Calculated properties

Within DFT-PBEsol, MgZnAl4O8 (F-43m) (+0.75% biaxial strain in the (111) plane) is found to have a hole mass (harmonic mean over directions) of 1.047 m_e, an energy relative to the unstrained cell of 1.250 meV/atom and a mean in-plane stress, positive in tension of 3.148 GPa.